DFT results

Compound  Symmetry  Case  Functional  Remark  Result
h-BN  P63/mmc  Si on B's site next to Si on B's site, at the measured lattice, charge +1, spin 1/2, about C1 symmetry, nucleus: N with 2 B at 1.43 to 1.44 Å and 1 Si at 1.70 Å, 1.7 Å from the atom with the most spin  DD-PBE0 on HSE06 geometries  -  isotropic ¹⁴N hyperfine coupling a 19.0 MHz; axial ¹⁴N hyperfine coupling b (A∥ = a + 2b) 3.16 MHz; quadrupole coupling eQVzz/h of ¹⁴N -1.26 MHz; net spin on the atom (in its Voronoi cell) 0.058 electrons
wurtzite AlN  -  N$_{\mathrm{i}}$-N$_{\mathrm{i}}$ associate, charge +1, spin 1/2, about C1 symmetry, nucleus: N with 1 N at 1.39 Å and 3 Al at 1.88 to 1.97 Å, 2.38 Å from the atom with the most spin  r2SCAN on HSE06 geometries  in a test radical the isotropic part was over 25% off the all-electron value  isotropic ¹⁴N hyperfine coupling a 5.74 MHz; axial ¹⁴N hyperfine coupling b (A∥ = a + 2b) 3.64 MHz
wurtzite GaN  P63mc  Li on Ga's site next to O on N's site, charge 0, spin 1/2, about Cs symmetry, nucleus: N with 4 Ga at 1.95 Å, 3.0 Å from the atom with the most spin  r2SCAN on HSE06 geometries  in a test radical the isotropic part was over 25% off the all-electron value  isotropic ¹⁴N hyperfine coupling a 4.38 MHz; axial ¹⁴N hyperfine coupling b (A∥ = a + 2b) 2.90 MHz
monoclinic HfO$_{2}$  P2$_{1}$/c  N$_{\mathrm{O}}$-Ta$_{\mathrm{Hf}}$ associate, charge -1, spin 1/2, on the O site with 4 Hf at a mean 2.20 Å, about C1 symmetry, nucleus: N with 3 Hf at 2.11 to 2.16 Å and 1 Ta at 2.12 Å, part of the defect, 2.12 Å from the atom with the most spin  HSE06  -  isotropic ¹⁴N hyperfine coupling a -2.02 MHz; axial ¹⁴N hyperfine coupling b (A∥ = a + 2b) 1.29 MHz; quadrupole coupling eQVzz/h of ¹⁴N -0.72 MHz; field-gradient asymmetry η 0.73; net spin on the atom (in its Voronoi cell) 0.027 electrons; net s spin on the atom (in its PAW sphere) -0.001 electrons
beta-Si$_{3}$N$_{4}$  P6$_{3}$/m  Mg$_{\mathrm{Si}}$-Si$_{\mathrm{N}}$ associate, charge -2, spin 1/2, on the N site with 3 Si at a mean 1.74 Å, about Cs symmetry, nucleus: N with 2 Si at 1.64 to 1.65 Å and 1 Mg at 1.89 Å, 3.68 Å from the atom with the most spin  DD-PBE0 on HSE06 geometries  -  isotropic ¹⁴N hyperfine coupling a 4.76 MHz; axial ¹⁴N hyperfine coupling b (A∥ = a + 2b) 0.70 MHz; quadrupole coupling eQVzz/h of ¹⁴N 1.69 MHz; net spin on the atom (in its Voronoi cell) 0.016 electrons